DFT (LDA) predicts that YSc2In3Se6 (C2/m) (remark: doubtful: the gap is so narrow that the bands may be inverted) has an electron band mass of 0.72 m0.
GFN1-xTB (tight binding) gives ordered In0.8Ga0.2P0.8As0.2 (I-4m2) (at a pressure of 1 GPa) an average volume per atom of 25.4 Å^3/atom.
DFT-PBEsol predicts that YGa4N5 (I4/m) (keeping the ScGa4N5 lattice) has a lowest optical-branch frequency at the BZ center (negative for an imaginary mode) of -97.79 cm⁻¹.
SCAN+rVV10 gives Ti3Bi (Pm-3n) an average volume per atom of 18.1 Å^3/atom.
optB88-vdW predicts that HfTiMoPd (P4mm) has a density of states within about 0.2 eV of the Fermi energy of 0.659 states/eV per atom and a mean Fermi speed of 3.569 10⁵ m/s.
rVV10 gives 1T-VS2 (uniaxial strain ∥ [11-20]: +1.2%) a theoretical bandgap of 0.00 eV.
PET-OMat-S (machine-learned potential) gives ScAl2N3 (I-4m2) (uniaxial strain ∥ [100]: -0.75%) a direction-averaged lattice contribution to the thermal conductivity at 300 K of 93.12 W/(m·K), a basal-plane (⊥ c) lattice thermal conductivity at T = 300 K of 113.8 W/(m·K) and a lattice thermal conductivity (κxx + κyy + κzz)/3 at 300 K with one isotope per element of 93.20 W/(m·K).
BEEF-vdW predicts that Ba2AuAs (Fm-3m) has an average volume per atom of 32.9 Å^3/atom.
DFT-PBEsol predicts that Li4Hf2ZnIn5 (I4/mmm) has a bulk modulus B0 of 57 GPa.
DFT-r2SCAN gives Ti4CoCu3 (P4mm) a ΔEf of -0.10 eV/atom.
DFT-PBEsol predicts that ZnCd2Se3 (P3m1) (-3% uniaxial strain along [0001]) has a total energy per atom referenced to zero strain of 5.183 meV per atom and a σ_uniaxial (tensile > 0) of -2.062 GPa.
DFT-r2SCAN gives GaAlNP (P3m1) (uniaxial strain ∥ [0001]: +4.5%) an average volume per atom of 15.9 Å^3/atom.
PET-OMat-S (machine-learned potential) predicts that Sc2MnAuC (P4/mmm) (at a pressure of 4 GPa) (remark: not the ground state; without LO-TO splitting) has a highest-frequency Γ mode without LO–TO splitting of 752 cm⁻¹.
TASK gives CdPbAs2 (P-4m2) (keeping the CdSnAs2 lattice) a density of states within about 0.2 eV of the Fermi energy of 0.068 states/eV per atom.
DFT (LDA) predicts that TeF6 (Im-3m) (at a pressure of 8 GPa) has an average volume per atom of 14.2 Å^3/atom.
DFT-HSE06 gives Zr2VMo2 (R-3m) (keeping the Ti2VMo2 lattice) a density of states within about 0.2 eV of the Fermi energy of 0.759 states/eV per atom.
DFT-PBEsol predicts that Cu2Ag (Cmcm) has an average volume per atom of 13.2 Å^3/atom.
DFT-PBEsol predicts that KAsS2 (P-3m1) has a ΔEf of -0.57 eV/atom.
r2SCAN+D3(BJ) predicts that 1T-NbSe2 (at a pressure of 2 GPa) has a density of states within about 0.2 eV of the Fermi energy of 0.563 states/eV per atom and a mean Fermi speed of 4.861 10⁵ m/s.
DFT-PBEsol gives Mg5Si (P-62m) a bulk modulus B0 of 44 GPa.
r2SCAN+SOC predicts that FrInTe2 (P6_3/mmc) has an average volume per atom of 38.8 Å^3/atom.
DFT-r2SCAN gives TiW2CN2 (P3m1) (remark: doubtful: the cells may be in different spin or electronic states, so their differences needn't come from the stated change) a density of states within about 0.2 eV of the Fermi energy of 0.360 states/eV per atom.
DFT-r2SCAN gives CrCuTe4 (P2/m) (keeping the CrAuTe4 lattice) a theoretical bandgap of 0.00 eV.
BEEF-vdW gives Ba4Pt2ZnCuSb4 (Imm2) an average volume per atom of 31.1 Å^3/atom.